We ran r2SCAN on Ba3NiO4 (R-3c) (-0.5% biaxial strain in the (0001) plane) and found that its maximum atom-resolved spin moment is 1.301 μB.
When Mn2Fe3Pd2Ni3 (P4/mmm) (on the lattice of Mn2Fe3Co2Ni3) is calculated with HSE06, the magnetization M is 1.89 Bohr magnetons per atom.
We ran PBEsol on CoBaSe2O8 (R-3) (↑↑↓) and found that its mean distance to the closest neighbouring atom is 1.805 Å.
When ε-Ti2N (P42/mnm) (+2.4% biaxial strain in the (110) plane) is calculated with SevenNet-l3i5 (machine-learned potential), the energy relative to the unstrained structure is 17.05 meV atom⁻¹ and the mean in-plane stress (negative in compression) is 8.715 GPa.
We ran PBEsol on AlAgS2 (P3m1) and found that its VRH shear modulus G is 35.66 GPa, its Hill Young's modulus E_H is 94.24 GPa, its C11 is 134.9 GPa, its C12 is 52.45 GPa and its C13 is 58.45 GPa.
When ordered TaSnS3.5Se0.5 (P3m1) is calculated with TM (remark: doubtful: it includes the strain energy of another functional's geometry), the formation enthalpy is -0.77 eV per atom.
When E-phase NiTiSi (under uniaxial strain of +2% in the [100] direction, other dimensions fixed) is calculated with PBEsol, the calculated band gap E_g is 0.00 eV.
We ran PET-OMat-S (machine-learned potential) on Ge2Sn7C (Imm2) and found that its formation enthalpy is 0.38 eV per atom.
We ran PBEsol on Mn3Ni5 (Cmmm) and found that its longest center-to-vertex distance in the Ni coordination polyhedron is 2.604 Å.
When ScGe2 (Cmcm) (strained +2.25% in shear between [100] and [001]) is calculated with r2SCAN, the mean distance to the closest neighbouring atom is 2.659 Å, the shortest center-to-vertex distance in the Sc coordination polyhedron is 2.768 Å and the longest center-to-vertex distance in the Sc coordination polyhedron is 3.073 Å.
When Sc3O (P6_322) is calculated with PBEsol, the formation enthalpy is -1.53 eV per atom.
When A15 Mo3Ge is calculated with r2SCAN, the density of states within about 0.2 eV of the Fermi energy is 0.498 states/eV per atom.
We ran r2SCAN on V4WNb5 (P4/mmm) (remark: without LO-TO splitting) and found that its maximum zone-center phonon frequency (no LO-TO splitting) is 248 1/cm.
When Ga2ZnAg2S5 (Cm) is calculated with r2SCAN, the shortest center-to-vertex distance in the Ag coordination polyhedron is 2.505 Å and the longest center-to-vertex distance in the Ag coordination polyhedron is 2.556 Å.
When ordered Mo0.5W0.5Se3 (P4mm) is calculated with LAK (remark: doubtful: it includes the strain energy of another functional's geometry), the formation enthalpy is 0.14 eV per atom.
When V3HfO6 (R-3) (under biaxial strain of -2.4% in the (0001) plane, other dimensions fixed) is calculated with PBEsol+DMFT, the calculated band gap E_g is 0.60 eV.